Simulation summary

Compound	Space group	Case	Method	Remark	Width-normalised Sharvin conductance GSh/W [G₀/nm]	Ballistic conductance normalised to cross-sectional area [×10¹⁵ S/m²]	Ballistic conductance per unit area relative to bulk	Conductivity normalised by its bulk value at the same constant τ	Majority-spin fraction of the ballistic conductance [%]	Ballistic conductance ratio G/G_clean (same crystallographic direction)
elemental ruthenium	P63/mmc, hexagonal	suspended (10-10)-oriented film, 1.17 nm in thickness,, 10-layer slab, Ru-terminated on both sides with an as-cut outer interlayer spacing of 0.78 Å, ordered F adlayer on the top surface at 8.7 atoms/nm², transport along [0001] at 300 K	PBEsol on rescaled r2SCAN geometries	not checked against measurements; functionals differ widely on its moments	14.1	0.936	0.553	0.296	53	0.819